Calculated properties

HSE run on Nb2MoCu (space group P4/mmm), neutral Cu-on-Nb antisite, 32-atom cell finished: density of electronic states g(E) within roughly 0.4 eV on either side of the Fermi level = 0.589 states/eV per atom
r²SCAN run on hafnium diboride (space group P-3m1, trigonal), Al at the B position, substitution level 1/36 finished: density of electronic states g(E) within roughly 0.4 eV on either side of the Fermi level = 0.092 states/eV per atom